Computed values

1. rock-salt tantalum(IV) carbide [Fm-3m, #225], scandium replacing tantalum, 1 out of 27: HISS near-Fermi-level density of states (DOS, window half-width ≈ 0.4 eV) 0.218 states/eV per atom
2. Pd3Se2 [R32], neutral Pd-on-Se antisite, 45-atom cell: HISS near-Fermi-level density of states (DOS, window half-width ≈ 0.4 eV) 0.362 states/eV per atom
3. γ-Ba4Ta2O9 [P6_3/m, #176], iridium replacing tantalum, 1 out of 4: DFT-r2SCAN a-axis lattice constant 6.074 Å, cell parameter along the c axis 16.46 Å, mean distance between the dopant and its 3 nearest neighbours 1.922 Å, relative change in volume per atom -1.237 %
4. Ti2FePtSb2 [I-42d, #122]: DFT-HSE06 formation energy per atom -0.62 eV per atom
5. K2RuBr6 (001) [C2/m, #12], slab thickness = 11.8 Å: vdW-DF near-Fermi-level density of states (DOS, window half-width ≈ 0.2 eV) 0.692 states/eV per atom, spin polarization near EF -99.97 %, largest on-site spin moment 1.345 μB
6. ScNi2Ge3 (001) [I4/mmm, #139], slab thickness = 11.9 Å: DFT-HSE06 near-Fermi-level density of states (DOS, window half-width ≈ 0.2 eV) 0.489 states/eV per atom
7. GeS2 [Fdd2]: TPSS (remark: doubtful: it includes the strain energy of another functional's geometry) formation energy per atom -0.34 eV per atom [experimental value: GeS2 (phase not stated): formation enthalpy = -125.4 kJ/mol (298 K)]
8. Sr3Ti2AlO9 [P-3m1, #164], neutral oxygen monovacancy (next to 2 Ti), periodic cell with 45 atoms: HSE12s near-Fermi-level density of states (DOS, window half-width ≈ 0.4 eV) 0.228 states/eV per atom
9. BaSn3, (0001) film, thickness ≈ 8 Å, Ge substituted for the outermost Sn: DFT-PBEsol (remark: doubtful) near-Fermi-level density of states (DOS, window half-width ≈ 0.2 eV) 0.814 states/eV per atom
10. Sc3SbSe2 (010) [C2/c, #15], slab thickness = 17.6 Å: DFT-HSE06 calculated band gap 0.00 eV
11. Mn4ZnGaC2 [P-6m2, #187]: BEEF-vdW net magnetic moment μ 0.95 μB per atom
12. La2NiGa10 [I4/mmm, #139], neutral gallium monovacancy (site 3 of 4), periodic cell with 26 atoms: DFT-r2SCAN average nearest-neighbor outward relaxation at the defect site -0.210 Å, greatest distance moved by any host atom 0.330 Å
13. Al5As3Sb2 [R3m, #160], germanium replacing arsenic (site 1 of 3), 1 out of 21: SOGGA (remark: doubtful: it includes the strain energy of another functional's geometry) substitutional energy 1.11 eV
14. Nb2CrFe3 (10-10) [P6_3/mmc, #194], slab thickness = 8.3 Å: DFT-PBEsol ⟨dNN⟩ 2.443 Å, slab thickness d between the centres of the outermost atoms 6.910 Å, minimum nearest-neighbour distance 2.273 Å
15. Pt5NiGe3 (010) [Amm2, #38], slab thickness = 11.5 Å: PET-OMat-S (machine-learned potential) specific surface energy 1.09 J m⁻²
16. B3Si [Imma], O substituting for B (site 2 of 4), 1 in 48: r2SCAN+D3(BJ)-ATM substitutional energy 1.37 eV
17. O3-lithium titanium disulfide, neutral titanium monovacancy, periodic cell with 52 atoms: DFT-HSE06 near-Fermi-level density of states (DOS, window half-width ≈ 0.4 eV) 0.321 states/eV per atom
18. K2NaIrH6 (110) [Fm-3m, #225], slab thickness = 8.5 Å: r2SCAN+SOC specific surface energy 0.52 J m⁻²
19. SrCuO6I (11-20) [P312, #149], slab thickness = 5.1 Å: DFT-HSE06 (remark: doubtful: it includes the strain energy of another functional's geometry) specific surface energy 1.07 J m⁻²
20. TiPd2Sn (100) [I4/mmm, #139], slab thickness = 8.5 Å: DFT-PBEsol vacuum work function 4.49 eV
21. Pd3CuZn (001) [Cmcm, #63], slab thickness = 8.1 Å: HISS (remark: doubtful: it includes the strain energy of another functional's geometry) specific surface energy 1.41 J m⁻²
22. MgFe4Sn6 (100) [I-42m, #121], slab thickness = 9.8 Å: DFT-r2SCAN (remark: doubtful) spin polarization near EF -20.43 %
23. BiSbSTe2, sheet: DFT-r2SCAN ⟨dNN⟩ 2.884 Å, thickness t measured between outermost atomic centres 6.978 Å, a-axis lattice constant 4.218 Å, lattice parameter b 7.373 Å, S–neighbour distance averaged over the 6 closest atoms 3.000 Å
24. Re2SSeTe2 [P-1, #2], sheet, 2 monolayers: HSE06+D3(BJ) calculated band gap 1.47 eV